compound & space group & case & functional & remark & result \\
\hline
beryllium telluride BeTe & F$\bar{4}$3m, #216 & temperature: 300 & Boltzmann equation in PET-MAD, on a structure that the potential relaxed and DFT didn't & - & mean lattice thermal conductivity at 300 K by the Boltzmann equation in a learned potential 74.89 W/(m K); lattice thermal conductivity in its best direction at 300 K by the Boltzmann equation in a learned potential 74.89 W/(m K); lattice thermal conductivity in its worst direction at 300 K by the Boltzmann equation in a learned potential 74.89 W/(m K); ratio of the best direction's lattice thermal conductivity to the worst's at 300 K by the Boltzmann equation in a learned potential 1.00; mean lattice thermal conductivity with one isotope of each element at 300 K by the Boltzmann equation in a learned potential 122.83 W/(m K); mean width of the phonons, as a share of their frequency, at 300 K by the Boltzmann equation in a learned potential 0.30 % \\
AgHg2AlTe4 & I-42m & temperature: 300 & Boltzmann equation in PBEsol & - & mean lattice thermal conductivity at 300 K by the Boltzmann equation in PBEsol 1.09 W/(m K); lattice thermal conductivity in its worst direction at 300 K by the Boltzmann equation in PBEsol 0.93 W/(m K); ratio of the best direction's lattice thermal conductivity to the worst's at 300 K by the Boltzmann equation in PBEsol 1.26; mean width of the phonons, as a share of their frequency, at 300 K by the Boltzmann equation in PBEsol 5.00 %; share of the lattice thermal conductivity that is tunnelling between modes at 300 K by the Boltzmann equation in PBEsol 7.00 % \\
lanthanum aluminum oxide La$_{3}$Al$_{2}$O$_{7}$ & I4/mmm, #139 & (001) slab & r2SCAN & - & work function 2.8 eV \\
SnB$_{4}$O$_{7}$ & Pmn2$_{1}$, #31 & temperature: 300 & HSE06 & - & lattice thermal conductivity along c at 300 K by the Boltzmann equation in HSE06 7.80 W/(m K) \\
Y4ZrRh5 & P4/mmm & (215) surface & r2SCAN & - & surface energy 1.5 J/m2 \\
cadmium manganese telluride Cd$_{2}$MnTe$_{3}$ & Imm2, #44 & temperature: 300 & HSE06 & without scattering by spins & lattice thermal conductivity in its best direction at 300 K by the Boltzmann equation in HSE06 6.19 W/(m K); mean lattice thermal conductivity with one isotope of each element at 300 K by the Boltzmann equation in HSE06 5.99 W/(m K); lattice thermal conductivity along a at 300 K by the Boltzmann equation in HSE06 5.52 W/(m K); lattice thermal conductivity along b at 300 K by the Boltzmann equation in HSE06 6.19 W/(m K); lattice thermal conductivity along c at 300 K by the Boltzmann equation in HSE06 6.03 W/(m K) \\
ordered Mg$_{0.75}$Zn$_{0.25}$S & Pmn2$_{1}$, #31 & wavelength: 355, thickness: 2000, diameter: 50, bias: 3, gap: HSE06, bands: semilocal & HSE06, without spin-orbit coupling & - & calculated band gap in the photodiode 4.25 eV \\
Cd$_{2}$GeO$_{4}$ & R$\bar{3}$, #148 & - & r2SCAN & - & bulk modulus 40 GPa \\
Zn$_{2}$SiS$_{4}$ & I$\bar{4}$2m, #121 & - & strained cells' levels (r²SCAN, without spin-orbit coupling) & - & holes' deformation potential 0.6 eV \\
calcium copper hafnium sulfide Ca$_{2}$Cu$_{2}$HfS$_{5}$ & C2/m, #12 & - & r2SCAN & - & density 4.70 g/cm³; energy above competing phases 18 meV/atom; cohesive energy 4.89 eV/atom \\
scandium germanide ScGe & Cmcm, #63 & - & r2SCAN & - & resistivity at 300 K of a square wire 8 nm wide in r2SCAN, with any correction for spin-orbit coupling 16.9 μΩ cm; Drude lifetime of the electrons at 300 K in r2SCAN, with any correction for spin-orbit coupling 14.2 fs; phonon-limited resistivity at 77 K by Ziman's formula in r2SCAN, with any correction for spin-orbit coupling 2.67 μΩ cm; plasma energy in r2SCAN, with any correction for spin-orbit coupling 3.98 eV; rise of the phonon-limited resistivity with temperature at 300 K 0.377 % per K; ratio of the highest to the lowest resistivity by direction in r2SCAN, with any correction for spin-orbit coupling 5.73 \\
intermetallic Nd$_{3}$MnBi$_{5}$ & P6$_{3}$/mcm, #193 & - & r²SCAN+rVV10, from the optical spectrum & - & plasma energy of the free electrons 3.34 eV \\
ordered VW$_{0.5}$Mo$_{0.5}$ & Fm$\bar{3}$m, #225 & - & Eliashberg theory (on r²SCAN's linear response, with PBEsol's spin-orbit correction) & - & product of λ and the phonons' mean square energy 229 meV²; logarithmic mean energy of the phonons that couple in r2SCAN, with any correction for spin-orbit coupling 18.2 meV \\
intermetallic PaCu$_{2}$In & Fm$\bar{3}$m, #225 & - & phonons alone in PBEsol, at 300 K, with spin-orbit coupling & - & phonon-limited resistivity at 300 K, with spin-orbit coupling 19.45 μΩ cm; mean free path of electrons at 300 K, with spin-orbit coupling 7.6 nm \\
delafossite YCuO$_{2}$ & R$\bar{3}$m, #166 & - & HSE06 & - & calculated least direct gap 4.02 eV \\
(301)-oriented As$_{2}$S$_{5}$ surface & Fdd2, #43 & - & r²SCAN+rVV10 & - & surface energy 0.1 J/m2 \\